We ran r²SCAN on SrZrNbIr2 (space group I-4m2) and found that its 4d-projected local density of states at the Fermi level per eV per strontium atom is 0.35, its 4d-projected local density of states at the Fermi level per eV per zirconium atom is 0.59, its 4d-projected local density of states at the Fermi level per eV per niobium atom is 0.96 and its 5d-projected local density of states at the Fermi level per eV per iridium atom is 0.23.
We ran r²SCAN on W5Ge3 (space group I4/mcm) and found that its 5d-projected local density of states at the Fermi level per eV per tungsten atom is 0.70, its 4s-projected local density of states at the Fermi level per eV per germanium atom is 0.010 and its 4p-projected local density of states at the Fermi level per eV per germanium atom is 0.077.
We ran r²SCAN on the Mg-Zr-Au compound MgZr2Au3 (space group P4/mmm) and found that its 4d-projected local density of states at the Fermi level per eV per zirconium atom is 0.99 and its 5d-projected local density of states at the Fermi level per eV per gold atom is 0.098.
When the Ta-Mo-Rh compound TaMoRh6 (space group P4/mmm) is calculated with r²SCAN, the 5d-projected local density of states at the Fermi level per eV per tantalum atom is 0.24, the 4d-projected local density of states at the Fermi level per eV per molybdenum atom is 0.51 and the 4d-projected local density of states at the Fermi level per eV per rhodium atom is 0.60.
When the Mg-Pd-Zn compound Mg2PdZn3 (space group R-3m) is calculated with r²SCAN, the 4d-projected local density of states at the Fermi level per eV per palladium atom is 0.14 and the 3d-projected local density of states at the Fermi level per eV per zinc atom is 0.005.
When MgPd8Te2 (space group C2/m) is calculated with r²SCAN, the 4d-projected local density of states at the Fermi level per eV per palladium atom is 0.31, the 5s-projected local density of states at the Fermi level per eV per tellurium atom is 0.047 and the 5p-projected local density of states at the Fermi level per eV per tellurium atom is 0.47.
We ran r²SCAN on the Nb-Fe-Ga compound Nb4FeGa (space group P4/mcc) and found that its 4d-projected local density of states at the Fermi level per eV per niobium atom is 0.87, its 3d-projected local density of states at the Fermi level per eV per iron atom is 0.99, its 4s-projected local density of states at the Fermi level per eV per gallium atom is 0.018 and its 4p-projected local density of states at the Fermi level per eV per gallium atom is 0.20.
When Mn3ZnCN (space group P-3m1) is calculated with r²SCAN, the 3d-projected local density of states at the Fermi level per eV per manganese atom is 0.44, the 3d-projected local density of states at the Fermi level per eV per zinc atom is 0.008, the 2p-projected local density of states at the Fermi level per eV per carbon atom is 0.11 and the 2p-projected local density of states at the Fermi level per eV per nitrogen atom is 0.15.